| Formula | Symmetry | Case | Method | Mean Fermi velocity [×10⁵ m/s] |
|---|---|---|---|---|
| Na3B20 | Cmmm | r2SCAN structure, axes c < a < b | DFT-r2SCAN | 6.86 |